Q: What does DFT (LDA) give for a (111)-oriented δ-titanium hydride surface (15.3 Å thick film)?
A: The WF is 4.63 eV.

Task: estimate the DFT (r2SCAN) result for the (101) surface of La2Ni2In [P4/mbm] (5.2 Å film).
Answer: density of electronic states g(E) within roughly 0.2 eV on either side of the Fermi level 0.883 states/eV per atom